Computed values

intermetallic Sr2NiAu [Amm2] by r²SCAN → K0 38 GPa
intermetallic Y2ScIn9 [P4/mmm] by r²SCAN → K0 62 GPa
rhodium antimonide (Rh3Sb) [Pm-3m] by r²SCAN → K0 227 GPa
intermetallic TiFeRuGa [I-4m2] by r²SCAN → K0 178 GPa
intermetallic CaAgGa2 [Pnma] by r²SCAN → K0 66 GPa
LaY7O12 [C2/c] by r²SCAN → K0 145 GPa
intermetallic SrCu9Sn4 [I4/mcm] by r²SCAN → K0 103 GPa
calcium zirconium iridium silicide (CaZrIr4Si4) [P4/mmm] by r²SCAN → K0 187 GPa
intermetallic W3Al8 [C2/m] by r²SCAN → K0 164 GPa
Cs2La2CeSe6 [C2/m] by r2SCAN+rVV10 → K0 28 GPa
SrCeP2 [R-3m] by r2SCAN+rVV10 → K0 68 GPa
wurtzite GaSb [P63mc] by r2SCAN+rVV10 → K0 56 GPa [measured: GaSb (F-43m): bulk modulus 57.4 GPa (single crystal, 302 K, from single-crystal elastic constants)]